With AFQMC on cohesion (with the RPA's size correction), we obtain for AgCuCdSiS4 (space group I-4, #82) an AFQMC cohesive energy of 3.68 eV/atom and a relative correlation contribution to the cohesive energy of 44 %.
With AFQMC on cohesion (with the RPA's size correction), we obtain for LiAlSeS (space group Pmm2) an AFQMC cohesive energy of 4.08 eV/atom and a relative correlation contribution to the cohesive energy of 31 %.
With AFQMC on cohesion (with the RPA's size correction), we obtain for Ca2ZnN2 (space group I4/mmm, #139) an AFQMC cohesive energy of 3.718 eV/atom and a relative correlation contribution to the cohesive energy of 53 %.
With AFQMC on cohesion (with the RPA's size correction), we obtain for SrSc2F8 (space group I-42m, #121) an AFQMC cohesive energy of 5.72 eV/atom and a relative correlation contribution to the cohesive energy of 23 %.
Calculations on BeGeN2 (space group Pna2_1, #33) with AFQMC on cohesion (with the RPA's size correction) yield an AFQMC cohesive energy of 5.11 eV/atom and a relative correlation contribution to the cohesive energy of 40 %.
With AFQMC on cohesion (with the RPA's size correction), we obtain for Rb2P2S6 (space group Immm, #71) an AFQMC cohesive energy of 3.492 eV/atom and a relative correlation contribution to the cohesive energy of 48 %.
With AFQMC on cohesion (with the RPA's size correction), we obtain for CdGeP2 chalcopyrite an AFQMC cohesive energy of 3.197 eV/atom and a relative correlation contribution to the cohesive energy of 54 %.
Calculations on Al2S3 (space group R-3c) with AFQMC on cohesion (with the RPA's size correction) yield an AFQMC cohesive energy of 4.53 eV/atom and a relative correlation contribution to the cohesive energy of 39 %. In experiments on Al2S3 (P61), the cohesive energy is 4.59 eV per atom (heats of formation).